First-principles data

indium monophosphide, B incorporated on the P sublattice (BP), neutral, 2 unpaired electrons by r2SCAN + T-matrix and Boltzmann transport (remark: this method missed its lab check; leaves out scattering by the defect's spin or reorientation; rough, as it's largely extrapolated to long waves; rough, as its electronic state depends on the k-points; sensitive to a small gap between the defect's levels) → kL (300 K, defect conc. 1e21 cm⁻³) 5.78 W m-1 K-1
an extra F atom in amorphous Hf41Si11N48, mean over cells by r²SCAN (remark: not checked against measurements; a learned potential made the glass) → zero-point vibrational correction to EP from F2 gas 0.02 eV